Q: What does r²SCAN give for Ag₂La₇Ru₂ (No. 65)?
A: The reflectance (450 nm) is 49 %, the reflectance (550 nm) is 53 %, the reflectance (633 nm) is 51 % and the reflectance (650 nm) is 51 %.

Q: What does r²SCAN give for Cu₂Mg₂Pd (No. 166)?
A: The reflectance (450 nm) is 51 %, the reflectance (550 nm) is 66 %, the reflectance (633 nm) is 74 % and the reflectance (650 nm) is 76 %.

Q: What does r²SCAN give for Ru₂Y₂Zn (No. 71)?
A: The reflectance (450 nm) is 55 %, the reflectance (550 nm) is 50 %, the reflectance (633 nm) is 53 % and the reflectance (650 nm) is 53 %.

Q: What does r²SCAN give for ordered Mg₀.₂₅Zn₁.₇₅Ga₃ (No. 148)?
A: The reflectance (450 nm) is 85 %, the reflectance (550 nm) is 84 %, the reflectance (633 nm) is 85 % and the reflectance (650 nm) is 85 %.